Simulation summary

rev-vdW-DF2 run on Ni(CH2CHCH2)Cp adsorbed on Si-terminated NiSi2(111) precovered with 15.6 Ni per nm², 1.15 nm² cell finished: shortest Ni_ads–Ni_surf distance = 2.32 Å, closest Ni(ads)–Si(surf) contact = 2.39 Å, closest C(ads)–Ni(surf) contact = 2.04 Å, closest H(ads)–Ni(surf) contact = 1.83 Å, max. C-C bond length (adsorbate) = 1.49 Å, maximum Ni-C bond length within the adsorbate = 2.25 Å